{"compound": "thermal ALD of NiAl on Al/Ni-terminated NiAl(110) from Ni(iPr-amd)2, then AlH(CH3)2", "system": "doses: 10 Pa for 2 s then 100 Pa for 10 s, with 5 s purges, iPr-amd: N,N'-diisopropylacetamidinate", "method": "a mean-field microkinetic model on r2SCAN+rVV10//rev-vdW-DF2 (worse than guessing on published processes)", "remark": "this model missed its lab check; the precursor already loosens a ligand as it lands; the model has no sink for the precursor's carbon, so any that stays limits growth; saturation is unsure, as dense layers rebuild the surface; no growth of NiAl, with solid C favoured; that may be false, as this functional puts deposition too far uphill", "net growth per cycle of aluminum at a deposition temperature of 100 °C [atoms/nm²]": 0.00, "net growth per cycle of nickel at a deposition temperature of 100 °C [atoms/nm²]": 0.00}
{"compound": "thermal ALD of CuAl2 on Al/Cu-terminated θ-CuAl2(101) from Cu(acac)2, then AlH3(N(CH3)3)", "system": "doses: 10 Pa for 2 s then 100 Pa for 10 s, with 5 s purges, acac: acetylacetonate", "method": "a mean-field microkinetic model on rev-vdW-DF2 (worse than guessing on published processes)", "remark": "this model missed its lab check; growth from the precursor alone may be false; the precursor already loosens a ligand as it lands; the model has no sink for the precursor's carbon, so any that stays limits growth; saturation is unsure, as dense layers rebuild the surface; the cycles deposit an excess of the co-reactant's metal, off the film's composition, with solid Al2O3 favoured; the co-reactant alone keeps depositing its own metal; not yet steady", "net growth per cycle of aluminum at a deposition temperature of 200 °C [atoms/nm²]": 36000, "net growth per cycle of copper at a deposition temperature of 200 °C [atoms/nm²]": 0.49}
{"compound": "thermal ALD of ZrAl3 on Al-terminated D023-ZrAl3(110) from ZrCl4, then AlI3, then H2", "system": "doses: 10 Pa for 2 s then 100 Pa for 10 s then 100 Pa for 10 s, with 5 s purges", "method": "a mean-field microkinetic model on optB88-vdW//rev-vdW-DF2 (worse than guessing on published processes)", "remark": "this model missed its lab check; saturation is unsure, as dense layers rebuild the surface; no growth of ZrAl3, with solid ZrI3 favoured; that may be false, as this functional puts deposition too far uphill; not yet steady", "net growth per cycle of aluminum at a deposition temperature of 100 °C [atoms/nm²]": -0.016, "net growth per cycle of zirconium at a deposition temperature of 100 °C [atoms/nm²]": 0.00}